Simulation summary

Crystal	Space group	System	Theory	Remark	Result
ZrTi3Au4	P4mm	-	r²SCAN	-	ab-plane electron-phonon resistivity at room temperature 17.17 μΩ-cm; phonon-induced electrical resistivity in the c direction at room temperature 35.46 μΩ-cm; electron mean free path (EMFP) at room temperature 8.107 nm
LaPt₃Cu₂	P6/mmm, #191	-	r²SCAN	doubtful	ab-plane electron-phonon resistivity at room temperature 31.17 μΩ-cm; electron-phonon mass enhancement parameter λ 0.390; electron mean free path (EMFP) at room temperature 7.249 nm
V₂WRh	P4/mmm, #123	-	r²SCAN	doubtful	ab-plane electron-phonon resistivity at room temperature 78.63 μΩ-cm; phonon-induced electrical resistivity in the c direction at room temperature 95.44 μΩ-cm; electron-phonon mass enhancement parameter λ 1.493; electron mean free path (EMFP) at room temperature 1.465 nm
Mg₃In	P6₃/mmc, #194	on the lattice of Ti3In	PBEsol	-	ab-plane electron-phonon resistivity at room temperature 5.895 μΩ-cm; phonon-induced electrical resistivity in the c direction at room temperature 6.021 μΩ-cm; electron-phonon mass enhancement parameter λ 0.282; electron mean free path (EMFP) at room temperature 17.12 nm
β-YAl₃	-	-	r²SCAN	-	ab-plane electron-phonon resistivity at room temperature 20.63 μΩ-cm; phonon-induced electrical resistivity in the c direction at room temperature 16.70 μΩ-cm; electron-phonon mass enhancement parameter λ 0.297; electron mean free path (EMFP) at room temperature 10.73 nm
Nb2BSb	P63/mmc	on the lattice of Nb2BAs	r²SCAN	-	ab-plane electron-phonon resistivity at room temperature 49.35 μΩ-cm; phonon-induced electrical resistivity in the c direction at room temperature 14.01 μΩ-cm; electron-phonon mass enhancement parameter λ 0.403; electron mean free path (EMFP) at room temperature 8.397 nm
V₂PdCu	P4/mmm, #123	on the lattice of V2NiCu	PBEsol	-	ab-plane electron-phonon resistivity at room temperature 14.81 μΩ-cm; phonon-induced electrical resistivity in the c direction at room temperature 27.47 μΩ-cm; electron-phonon mass enhancement parameter λ 0.572; electron mean free path (EMFP) at room temperature 3.981 nm
ScMo₂Al₄	I4/mmm, #139	-	r²SCAN	-	ab-plane electron-phonon resistivity at room temperature 16.95 μΩ-cm; phonon-induced electrical resistivity in the c direction at room temperature 28.72 μΩ-cm; electron-phonon mass enhancement parameter λ 0.251; electron mean free path (EMFP) at room temperature 8.974 nm